[HSE06 on r²SCAN geometries] amorphous InGaZnO₄ (a-InGaZnO₄), In atom (bonded to 6 O at 2.07 to 2.35 Å), non-defective cell, melt-quench realization 7 (remark: such values missed their lab check, which had only other elements; a learned potential made the glass): ¹¹⁵In C_Q = -285 MHz
[HSE06 on r²SCAN geometries] a-InGaZnO (In:Ga:Zn = 10:1:1), In atom (bonded to 6 O; 2.56 Å from the defect) at interstitial H (charge +1; as a hydroxyl; nearest metals Zn at 2.2 Å, In at 2.6 Å, In at 2.7 Å, In at 2.8 Å and In at 2.9 Å) (remark: such values missed their lab check, which had only other elements; a learned potential made the glass): ¹¹⁵In C_Q = 207 MHz
[LAK on r²SCAN geometries] amorphous In₂O₃ (a-In₂O₃), In atom (bonded to 6 O at 2.14 to 2.28 Å), non-defective cell, melt-quench realization 3 (remark: such values missed their lab check, which had only other elements; a learned potential made the glass): ¹¹⁵In C_Q = 117 MHz
[HSE06 on r²SCAN geometries] a-InGaZnO (In:Ga:Zn = 4:1:1), In atom (bonded to 5 O; 3.57 Å from the defect) at an O vacancy holding one H (charge -1; as H on metal; the missing O was bonded to 2 In and 1 Ga; nearest metals In at 1.7 Å, In at 1.8 Å, In at 2.1 Å, In at 3.0 Å and In at 3.6 Å) (remark: such values missed their lab check, which had only other elements; a learned potential made the glass; it may ionize in a larger cell; metals trap two of the electrons, and in HSE06 such forms are almost never as stable as charge +1): ¹¹⁵In C_Q = 218 MHz